Simulation summary

We ran harmonic transition-state theory on RPBE//rev-vdW-DF2 on Al(C<sub>2</sub>H<sub>5</sub>)<sub>2</sub>Cl* → Al(C<sub>2</sub>H<sub>5</sub>)<sub>2</sub>* + Cl* on the Al-terminated Al<sub>3</sub>Ta(110) surface and found that its log10 of the forward rate coefficient in s⁻¹ at 200 °C is 9.3, its log10 of the forward rate coefficient in s⁻¹ at 300 °C is 9.9, its log10 of the forward rate coefficient in s⁻¹ at 400 °C is 10.4, its log10 k<sub>b</sub> (s⁻¹ per site, unit coverages) at 300 °C is 10.9 and its log10 of the reactive sticking coefficient at 300 °C is -4.3.